[r²SCAN] Eu-Ni-Cu compound EuNi2Cu3 (space group P6/mmm, No. 191): magnetisation = 0.90 T, spin polarisation at Fermi level = 65 %